Compound	Case	Functional	Remark	Shortest C–Mo bond length between adsorbate and surface [Å]	Shortest H–Mo bond length between adsorbate and surface [Å]	Longest C-H bond length in the adsorbate [Å]
adsorbed CH$_{2}$ on Mo(110) with preadsorbed F at 10.7 atoms/nm²	1.12 nm² cell	rev-vdW-DF2	the layer rearranges into a higher form than its reference, and a lower one may exist; the layer has a lower arrangement that the search missed	2.19	2.05	1.15